Calculated properties

* Y<sub>2</sub>ScN<sub>3</sub> [C2/m]: B3LYP, of the electrons alone, at long wavelengths double refraction 0.012, refractive index n 2.824
* Ba<sub>2</sub>YInSe<sub>5</sub> [Cmc2<sub>1</sub>]: r²SCAN+rVV10 ΔE<sub>f</sub> -1.94 eV per atom
* AgZn<sub>3</sub>InS<sub>5</sub> [P1], temperature: 300, mass of: Ag, mass: 63.5: Boltzmann equation in r²SCAN, with Ag's mass set to 63.5 orientation-averaged phonon thermal conductivity at 300 K from the Boltzmann transport equation using r²SCAN and a modified mass for one element 5.98 W/m-K, maximum directional κ<sub>L</sub> at 300 K from the r2SCAN phonon Boltzmann transport equation with one element's mass modified 6.57 W/m-K, minimum over directions of the lattice thermal conductivity κ<sub>l</sub> at 300 K from r2SCAN Boltzmann transport with mass substitution on one element 5.66 W/m-K, lattice thermal conductivity anisotropy κ<sub>max</sub>/κ<sub>min</sub> at 300 K with one element's mass changed (BTE, r2SCAN) 1.16, isotopically pure average lattice thermal conductivity at 300 K (r2SCAN, BTE, one element's mass changed) 6.02 W/m-K, mean phonon Γ/ω at 300 K (r2SCAN BTE, atomic mass of one species altered) 2.30 %
* MgAgGa [Immm]: r²SCAN bulk modulus B<sub>0</sub> 69 GPa